DFT results

Calculations on orthorhombic rhodium germanide (Rh$_2$Ge) (Pnma, No. 62) with r2SCAN yield a mean energy of a set of vacancies of 1.20 eV. Calculations on the (110) tetragonal Ca$_4$N$_2$S surface (I4$_1$/amd, No. 141) with r²SCAN+rVV10 (remark: may be polar) yield a surface energy of 1.07 J/m2. With a hydrogen-like model (on r²SCAN's band mass), we obtain for Ga incorporated on the Zn sublattice in tetragonal zinc indium tin phosphide (ZnIn$_2$SnP$_4$) (I-42m, No. 121) (remark: a hydrogen-like estimate) a defect's donor level by HSE06, below the conduction-band bottom of 0.01 eV and a defect's deepest level by HSE06, from the nearer band edge of 0.01 eV. With r2SCAN, we obtain for the (11-1) surface of Tb2MgIr2 (C2/c) a work function of 3.24 eV. Calculations on CaZrSb (I4/mmm) with r2SCAN yield a volume of 26.9 Å³/atom. Calculations on Ca2VPt7P3 (I-4m2) with r2SCAN yield a bulk modulus of 165 GPa. Calculations on monoclinic potassium calcium iridium oxide (K$_2$Ca$_2$IrO$_6$) (C2/m, No. 12) with r2SCAN yield a density of 4.24 g/cm³, an energy above competing phases of 7 meV/atom and a cohesive energy of 4.72 eV/atom. With r2SCAN, we obtain for cubic Zn(NO$_3$)$_2$ (zinc dinitrate) (Pa-3, No. 205) a magnetic moment of 0.00 μB/atom. With r²SCAN+rVV10, we obtain for Ni11Ge2Se4 (P-4m2) a bulk modulus of 81 GPa. With r²SCAN+U, we obtain for In7GeV8O28 (P1) a formation energy of -2.17 eV/atom. With r²SCAN+rVV10, we obtain for Sc3AlO6 (R-3) a bulk modulus of 197 GPa. With PBEsol, we obtain for tetragonal Zr$_8$Ge$_7$MoO$_{32}$ (I-4, No. 82) a magnetic moment of 0.00 μB/atom. With r2SCAN, we obtain for the (102) surface plane of tetragonal Sc$_5$Co$_2$Ir intermetallic (I4/mcm, No. 140) a work function of 3.55 eV. With the study of doping limits (r²SCAN+rVV10, against HSE06's band edges), we obtain for orthorhombic AlSiCN (Pmn2$_1$, No. 31) a p-type doping limit above the valence-band top of 0.62 eV, a n-type doping limit below the conduction-band bottom of 0.41 eV and a higher doping limit of 0.62 eV. Calculations on hexagonal UFeGa intermetallic (P-62m, No. 189) with r2SCAN yield an elongation of the equilibrium shape of 1.01, a flatness of the equilibrium shape of 1, a share of the equilibrium shape on its main form of face of 39 %, a mean surface energy of the equilibrium shape of 1.44 J/m², a formation energy of a 5 nm particle of 0.059 eV per atom and a sphericity of the equilibrium shape of 0.96. Calculations on the (112) surface plane of tetragonal iridium silicide (Ir$_3$Si) (I4/mcm, No. 140) with r2SCAN yield a surface energy of 2.73 J/m2.